We ran r²SCAN on an O atom (bonded to 2 In, 1 Ga and 1 Zn; 3.24 Å from the defect) at an O vacancy (charge 0; the missing O was bonded to 1 In, 1 Ga and 1 Zn; nearest metals Zn at 1.5 Å, In at 1.6 Å, Ga at 2.6 Å, Ga at 3.3 Å and In at 3.7 Å) in amorphous phase of InGaZnO4 (3 K/ps quench) (remark: such values missed their lab check; a learned potential made the glass) and found that its quadrupole coupling C_Q of ¹⁷O is 1.87 MHz and its field-gradient asymmetry η is 0.38.
When one Ag atom adsorbed on free-standing monolayer h-BN with a six-atom (one-ring) hole whose 6 rim atoms are each capped by one H (as adsorbed) is calculated with r2SCAN+rVV10, the shortest Ag-H distance is 2.41 Å.
When Mo transport along the (10-13)/[1-210] symmetric tilt grain boundary in hexagonal close-packed Ru is calculated with GGA-PBEsol (remark: the same calculation in r2SCAN missed its lab check), the energy of the substitutional Mo above the most stable state of Mo there is 0.00 eV and the energy of the pair of substitutional Mo and a vacancy on Ru sites above the most stable state of Mo there is 2.19 eV.
When the B-O bond-breaking reaction in wet etching of borosilicate glass (modeled as a B(OH)F-OSi(OH)3 cluster) by aqueous H2PO4⁻ (3 additional explicit H₂O, etchant at 1 mol L⁻¹, associative reaction path) is calculated with PBE0-D3(BJ)/SMD//B3LYP-D4 (remark: this method missed its lab check; no saddle was found, so a constrained structure stands in for it), the Gibbs energy of the first transition state relative to the separated reactants (B-O forms, 25 °C) is 7.5 kJ/mol.
When wurtzite AlN with Ca on 16.7% of the cation sites and Hf on 16.7% of the cation sites ((0001) film at +1% biaxial strain, one quasi-random Al32Ca8Hf8N48 cell, uniform polarization reversal through the layered hexagonal structure) is calculated with r2SCAN+rVV10 (remark: this method missed its lab check; real films switch at far lower fields), the intrinsic coercive field from the path's steepest slope (forward) is 24.1 MV/cm and the intrinsic coercive field from the path's steepest slope (backward) is 24.3 MV/cm.
When polar orthorhombic (Pca21) HfO2 with Ce on 6.25% of the cation sites (clamped to the polar phase's (001) plane at +1% biaxial strain, in its own lowest orientation, one quasi-random Hf30Ce2O64 cell) is calculated with r²SCAN (remark: not checked against measurements), the shortest edge of the pseudocubic cell is 5.034 Å, the middle edge of the pseudocubic cell is 5.109 Å and the longest edge of the pseudocubic cell is 5.321 Å.
When a freestanding 0.62-nm-thick (110)-oriented thin film of CoSi (P213) (N = 12 layers, Si-terminated both sides, cleaved 0.58 Å above the next mixed Co/Si layer, H coverage 3.7 nm⁻² (ordered, top face only)) is calculated with PBEsol on rescaled r2SCAN geometries (remark: this method missed its lab check on elements' work functions), the work function (mean of the top and bottom faces) is 4.97 eV.
We ran HSE06 on r2SCAN+rVV10 geometries on Ca/Ti co-substituted wurtzite GaN with cation-site fractions of 8.33% Ca and 8.33% Ti ((0001) film under +2% biaxial strain, one quasirandom Ga40Ca4Ti4N48 supercell, lowest of the unconstrained polarization-reversal paths found, 48 f.u. reversed) and found that its calculated band gap (at the transition state) is 2.9 eV.
We ran r2SCAN+rVV10 on a single Ru adatom on a coherently strained Zn bilayer on a substrate of Cu(100) (remark: not checked against measurements; the search for paths was incomplete; a lower site may have been missed; the adatom is metastable, as it's lower once it enters or rearranges the surface; it may sink or react before it hops; the adatom is partly embedded, or the surface buckles under it; probably depends on the cell's size; the added element's arrangement is assumed) and found that its hopping diffusion barrier in the easiest direction is 0.389 eV.
We ran r2SCAN+rVV10 on a polar o-phase (Pca21) ZrO2 (011) film with 8 layers of metal ions and vacuum on both sides (polar axis ∥ c, H2O adsorbed on both sides (2 per side per 38 Å² cell), the positive side losing 1 H⁺ per cell to the negative side) (remark: not checked against measurements; the bare film is only metastable; sensitive to the arrangement of H) and found that its change in ionisation energy from the bare film (from the bulk band edge, mean of both faces) is 0.55 eV.
When a lithium-for-aluminum substitution (LiAl) in ordered In0.125Al0.875N (Cm) (ordered alloy, Wyckoff position 2a, coordinated by 4 N at an average distance of 1.91 Å) is calculated with DD-RSH-CAM, the distance from the Li atom to its nearest neighbour, N (charge 0) is 1.91 Å, the displacement of the Li atom from the lattice site (charge 0) is 0.20 Å, the distance from the Li atom to its nearest neighbour, N (charge -1) is 2.00 Å, the displacement of the Li atom from the lattice site (charge -1) is 0.23 Å, the distance from the Li atom to its nearest neighbour, N (charge -2) is 2.04 Å and the displacement of the Li atom from the lattice site (charge -2) is 0.01 Å.
When the aqueous cleavage of the Si-Ge bond of Si(OH)3-Ge(SiH3)3 (a cluster model of SiGe) by HF2⁻ (3 further explicit waters, etchant at 1 mol/L, associative path) is calculated with ωB97M-V/C-PCM//B3LYP-D4 (remark: this method missed its lab check), the Gibbs energy of the reactant complex relative to the separated reactants (25 °C) is 6.5 kJ/mol, the Gibbs energy of the first transition state relative to the separated reactants (Si-F forms and H transfer, 25 °C) is 52.0 kJ/mol, the Gibbs energy of the first intermediate relative to the separated reactants (adduct, 25 °C) is 25.4 kJ/mol, the Gibbs energy of the second intermediate relative to the separated reactants (with the bond broken and a new group on the center, 25 °C) is -14.0 kJ/mol, the Gibbs energy of the third transition state relative to the separated reactants (H transfer, 25 °C) is 17.2 kJ/mol and the Gibbs energy of the product complex relative to the separated reactants (25 °C) is -83.8 kJ/mol.
When the reaction O-H* + SiH3(NiPr2) → O-SiH3* + HNiPr2 (first ligand exchange) on hydroxylated anatase TiO2(001), OH_t density = 4.7 nm⁻² (t = terminal) (cell cross-section 1.28 nm² parallel to the surface) is calculated with rev-vdW-DF2//r2SCAN+rVV10 (remark: r2SCAN+rVV10 missed its lab check on barriers; a barrierless path may exist; a higher saddle may lie on the way; the saddle covers only a later part of the step; the saddle covers only part of the step), the reverse barrier (from the adsorbed products) is 0.24 eV.
When Ge on Al's site next to Zr on Al's site in wurtzite AlN (P63mc) (charge +1, spin 1/2, about Cs symmetry, nucleus: N with 1 Ge at 1.85 Å, 2 Al at 1.91 Å and 1 Zr at 2.24 Å, 2.24 Å from the atom with the most spin) is calculated with HSE (remark: this charge is never the stable one; rough, as it's sensitive to the k-mesh), the isotropic ¹⁴N hyperfine coupling a is 0.19 MHz and the axial ¹⁴N hyperfine coupling b (A∥ = a + 2b) is 0.70 MHz.
When the polar Pca2₁ phase of ZrO2 with 3.12 cat.% Mg and 6.25 cat.% Ta (unstressed, one Zr29Ta2MgO64 SQS, +P to −P along the lowest unconstrained path located, 32 f.u. switched) is calculated with r2SCAN+rVV10, the volume per cation site (at the transition state) is 33.77 Å³ and the calculated band gap (at the transition state) is 4.4 eV.
We ran HSE06-D3(BJ)//r2SCAN+rVV10 on the reaction BCl* → B* + Cl* (decomposition of an adsorbed fragment; the group's Cl moves to a surface Ge atom that is bonded to its site) bridging neighbouring atoms of two dimers in one row (Si and Si) on otherwise clean Si0.5Ge0.5(001)-2×1, strained to the lattice of Si (−2.0%) (2.36 nm² cell) (remark: not checked against measurements; one random arrangement of the alloy; the reference surface relaxed to a lower form) and found that its reaction energy (to the product, at the best site found) is 0.46 eV.
We ran r2SCAN+rVV10 on the band of the torsion of OH bonded to Si (one mode per cell) at the reacting site before the step O-HfCl3* + MeNH2 → O-HfCl2(NHMe)* + HCl (earlier: HfCl4 binds at O-H and loses Cl as HCl) on hydroxylated α-cristobalite SiO2(101) (single silanols, 4.9 OH/nm²) (cell covering 1.6 square nanometres) (remark: not checked against measurements) and found that its infrared intensity (per cell, field normal to the surface) is 3.4 km/mol.
When polar orthorhombic (Pca21) Hf0.5Zr0.5O2 with Zn on 3.12% of the cation sites and compensating vacancies on 1.56% of the O sites ((111) layer strained biaxially by +2%, random alloy modelled by a single Zr16Hf15ZnO63 SQS, no domain walls, long axis as 1 and polarization direction as 3, fluorite taken as the nonpolar reference) is calculated with LDA (remark: not checked against measurements), the elastic constant C44 is 73 GPa, the elastic constant C55 is 68 GPa and the elastic constant C66 is 103 GPa.
When an In atom (bonded to 6 O at 2.11 to 2.59 Å) in amorphous phase of In-Ga-Zn-O with 3:2:1 cation stoichiometry (pristine, quenched model 6) is calculated with HSE06 on r2SCAN geometries (remark: such values missed their lab check, which had only other elements; a learned potential made the glass), the quadrupole coupling C_Q of ¹¹⁵In is 188 MHz.
When Ga_W at the 71° mixed 1/2⟨111⟩ dislocation in W (Im-3m) (b = 1/2⟨111⟩, line direction ⟨111⟩, slip plane (110), defect spacing of 8.2 Å along the line) is calculated with GGA-PBEsol, the distance from Ga to its nearest atom (in the bulk) is 2.75 Å and the Löwdin charge of Ga (in the bulk) is -0.79 e.
When the ligand transfer Cl* + HCOOH → HCOO* + HCl, which hands HCOO to a top Ga atom (originally bonded to 3 N and 2 Cl) on Cl-covered GaN(0001) having three Cl atoms for each four uppermost Ga (simulation cell with a 1.05 nm² cross-section parallel to the surface) is calculated with rev-vdW-DF2//r2SCAN+rVV10 (remark: r2SCAN+rVV10 missed its lab check on barriers; a higher saddle may lie on the way; other bonds change too; the polar slab has an unscreened field), the reverse barrier (from the adsorbed products) is 0.07 eV.
When the reaction Si-CH3 + CH3OH → Si-OCH3 + CH4 of one molecule with one Si-CH3 bond in organosilicate glass (SiCOH) with CH3/Si = 1 (Si22C22O33H66 model) (molecule in place before attack on Si with 2 O and 2 C ligands, at one bond of length 1.85 Å selected for a low TS, leaving C attached to 3 H and 1 Si at 111°, 111° and 112° relative to the bond) is calculated with r2SCAN+rVV10 (remark: the glass is a bond-switching model), the distance from the attacked Si to the leaving C is 1.85 Å, the distance from the attacked Si to the molecule's O is 4.14 Å, the distance from the molecule's O to the transferred H is 0.97 Å and the distance from the leaving C to the transferred H is 3.50 Å.
When F trapped at a vacancy of N in Nb2N (P-31m) (the lowest of the inequivalent N sites, F next to 6 Nb, including the vacancy's formation, F taken from F2 gas, removed N referred to the pure element) is calculated with r²SCAN (remark: not checked against measurements), the solution energy (without zero-point energy) is 1.84 eV and the solution energy (with zero-point energy) is 1.86 eV.
We ran HSE06 on r2SCAN geometries on a Zn atom (bonded to 4 O at 1.93 to 2.09 Å) (the lower in coupling of 2 such) in amorphous oxide of In and Zn in the atomic ratio 1:2 (pristine, quenched model 4) (remark: such values missed their lab check; a learned potential made the glass; the sign means little, as η is near 1) and found that its quadrupole coupling C_Q of ⁶⁷Zn is -22.6 MHz.